First-principles data

Ca2Rh5B4 (Fmmm, No. 69), v_Rh^× defect, 8e site (0.25, 0.25, 0), under Rh-rich conditions / r2SCAN meta-GGA / energy of formation: 2.9 eV
ordered Ga0.5Al0.5P (P-4m2, No. 115), v_P^× defect, phosphorus chemical potential at its upper limit / r2SCAN meta-GGA / energy of formation: 4.3 eV
TbMgNi (Cmcm), neutral Ni vacancy, Ni-rich / r2SCAN meta-GGA / energy of formation: 1.0 eV
Ag4CdGe2S7 (Cc, No. 9), v_Ag^× defect, 4a site (0.22, 0.31, 0.07), Ag-rich conditions / r2SCAN meta-GGA / energy of formation: 0.9 eV
TaPd2 (Immm, No. 71), v_Pd^× defect, palladium chemical potential at its upper limit / r2SCAN meta-GGA / energy of formation: 2.4 eV
Y2ZnS4 (Pnma, No. 62), v_Y^× defect, Wyckoff 4c, x = 0.23, y = 0.25, z = 0.49, yttrium-rich / r2SCAN meta-GGA / energy of formation: 9.7 eV
SrFe2As2 (I4/mmm, No. 139), v_Sr^× defect, strontium chemical potential at its upper limit / r2SCAN meta-GGA / energy of formation: 3.2 eV
Li2ZnBr4 (Pnma), neutral Li vacancy, site 4c at 0.23 0.25 0.5, Li-rich / r2SCAN meta-GGA / energy of formation: 4.5 eV
BN (F-43m, No. 216), v_N^× defect, nitrogen chemical potential at its upper limit / r2SCAN meta-GGA / energy of formation: 8.4 eV
CaCu3Co4O12 (Im-3, No. 204), v_Ca^× defect, calcium chemical potential at its upper limit / r2SCAN+U / energy of formation: 9.1 eV
LaNiSi2 (Cmcm, No. 63), v_La^× defect, lanthanum chemical potential at its upper limit / r2SCAN meta-GGA / energy of formation: 4.9 eV
Mn2Co3Al (Cmmm), neutral Co vacancy, site 2c at 0.5 0 0.5, Co-rich / r2SCAN meta-GGA / energy of formation: 1.8 eV
cristobalite-like GeSe2 (I-42d, No. 122), v_Ge^× defect, germanium chemical potential at its upper limit / r2SCAN+rVV10 / energy of formation: 2.7 eV
KAg2SbS4 (I-42m), neutral Sb vacancy, Sb-rich / r2SCAN+rVV10 (remark: ends as S on Sb's site beside a vacancy of S) / energy of formation: 2.6 eV
MnAlF5 (Cmcm, No. 63), v_F^× defect, 8f (0, 0.17, 0.12), under fluorine-rich growth conditions / r2SCAN+U / energy of formation: 6.7 eV
NH4BPO4F (P213), neutral O vacancy, site 12b at 0.05 0.79 0.86, O-rich / r2SCAN meta-GGA / energy of formation: 4.2 eV
2H-MoSe2, v_Se^× defect, selenium chemical potential at its upper limit / r2SCAN+rVV10 / energy of formation: 3.0 eV
SrPtIn2 (Cmcm), neutral In vacancy, In-rich / r2SCAN meta-GGA / energy of formation: 1.6 eV
Ga8As7N (F-43m), neutral N vacancy, N-rich / r2SCAN meta-GGA / energy of formation: 1.5 eV
open-framework Si (Si24) (Cmcm), neutral Si vacancy, site 8f at 0 0.03 0.09, Si-rich / r2SCAN meta-GGA / energy of formation: 3.6 eV; vs expt.: Si (Fd-3m): vacancy formation energy 3.6 eV (EPR)
M'-type GdTaO4, v_Ta^× defect, tantalum chemical potential at its upper limit / r2SCAN meta-GGA / energy of formation: 15.2 eV
NbFe6Ge6 (P6/mmm), neutral Fe vacancy, Fe-rich / r2SCAN meta-GGA / energy of formation: 0.5 eV
Ba4Ti11O26 (P1, No. 1), v_Ti^× defect, 1a site (0.12, 0.87, 0.32), Ti-rich conditions / r2SCAN meta-GGA / energy of formation: 11.7 eV
Ba3Sc2O6 (I4/mmm), neutral Ba vacancy, site 4e at 0 0 0.18, Ba-rich / r2SCAN meta-GGA / energy of formation: 7.7 eV